First-principles data

We ran r2SCAN meta-GGA on P_Al at the coincidence-site-lattice interface between Al-terminated θ-CuAl₂(001) and N-terminated WC-type TaN(0001) (one solute atom per 1.08 nm², matched at 3:15 surface cells, rotated by 15°, TaN strained by 0.1% and -3.7%) (remark: not checked against measurements; an idealized interface, with no sites tried inside the TaN) and found that its solute binding energy at the most stable site relative to a substitutional site in bulk CuAl₂, negative if bound is -0.66 eV.